| Compound | Symmetry | Theory | Energy separation ΔE to the next valence band [eV] |
|---|---|---|---|
| C12H8F2N2 | P21/c | r²SCAN+rVV10 | 0.00 |
| triclinic C₁₁H₈AgN₅O₃ | P1̄, No. 2 | r²SCAN+rVV10 | 0.15 |
| triclinic C₁₂H₁₃ClN₂OS | P1̄, No. 2 | r²SCAN+rVV10 | 0.01 |
| LiSnO(AsO4) | C2/c | r2SCAN meta-GGA | 0.24 |
| NaSc3(H2PO3)6(HPO3)2 | P-1 | r2SCAN meta-GGA | 0.03 |
| triclinic In₂SiSe₃ | P1̄, No. 2 | r²SCAN+rVV10 | 0.66 |
| tetragonal KCaP | P4/nmm, No. 129 | r²SCAN+rVV10 | 0.00 |
| monoclinic C₈H₁₅F₆N₂P | P2₁/m, No. 11 | r²SCAN+rVV10 | 0.00 |
| Fr2NaTbI6 | Fm-3m | r²SCAN+rVV10 | 0.00 |
| monoclinic C₁₂H₁₄AgF₆N₆Sb | C2/c, No. 15 | r²SCAN+rVV10 | 0.00 |
| SrAgBiF6 | P42nm | r2SCAN meta-GGA | 0.00 |
| trigonal CaMgBe₂H₈ | P3̄, No. 147 | r2SCAN meta-GGA | 0.58 |